Computed values

HSE run on β-Si₃N₄, Re_Si center, net spin moment: 2 μB for charge -5, 1 μB for charge -6 (remark: an unsure charge correction; such values missed their lab check) finished: emission width at 0 K (hole capture at charge -6) = 0.50 eV
r²SCAN run on monoclinic HfO₂, Cᵢ center, net magnetization 1 μB (q = -3), 0 μB (q = -4), metastable geometry for q = -3 (remark: one charge is never the lowest (negative U); the same atoms are lower as another defect; the host also self-traps holes; such values missed their lab check) finished: emission width at 0 K (hole capture at charge -4) = 0.46 eV
r²SCAN run on 4H-SiC (space group P6₃mc), Wᵢ center, net spin moment: 1 μB for charge +3, 0 μB for charge +2 (remark: such values missed their lab check) finished: emission width at 0 K (electron capture at charge +3) = 0.33 eV
DD-r2SCAN run on Si-I, Pd_Si-Hᵢ, net spin moment: 0 μB for charge +1, 1 μB for charge 0 (remark: such values missed their lab check) finished: emission width at 0 K (hole capture at charge 0) = 0.10 eV
HISS run on Ge-I, Mnᵢ center, net spin moment: 5 μB for charge +2, 4 μB for charge +1 (remark: such values missed their lab check) finished: emission width at 0 K (electron capture at charge +2) = 0.08 eV, emission width at 0 K (hole capture at charge +1) = 0.09 eV
DD-r2SCAN run on alpha-quartz SiO₂, Os_Si center, net spin moment: 1 μB for charge +1, 0 μB for charge 0 (remark: the spin is unsure; such values missed their lab check) finished: emission width at 0 K (electron capture at charge +1) = 0.57 eV, emission width at 0 K (hole capture at charge 0) = 0.59 eV
HSE run on hexagonal GaN, Nᵢ center, net spin moment: 1 μB for charge 0, 0 μB for charge -1 (remark: such values missed their lab check) finished: emission width at 0 K (hole capture at charge -1) = 0.47 eV
HSE run on beta-Ga2O3 (space group C2/m), Cu on Ga's site, on the Ga site with 6 O neighbours at a mean 2.00 Å, net spin 2 μB at charge 0 and 1 μB at charge -1 (remark: the host also self-traps holes; such values missed their lab check) finished: emission width at 0 K (hole capture at charge -1) = 0.51 eV